First-principles data

| Compound | Space group | Method | Bulk modulus B [GPa] |
|---|---|---|---|
| Ag2BeSnS4 | I-42m | DFT-r2SCAN | 66 |
| Li2CdSiO4 | Pnma, No. 62 | DFT-r2SCAN | 89 |
| Hf2C | P-3m1, No. 164 | DFT (LDA) | 147 |
| HfCo3Si2 | C2/m, No. 12 | DFT-r2SCAN | 193 |
| HfZr2Rh3 | Cmcm, No. 63 | r²SCAN+rVV10 | 178 |
| hollandite-type KAlTi3O8 | Cm, No. 8 | DFT-r2SCAN | 150 |
| BaPt | R-3m | r²SCAN+rVV10 | 25 |
| K3BiO4 | P2/c, No. 13 | DFT-r2SCAN | 50 |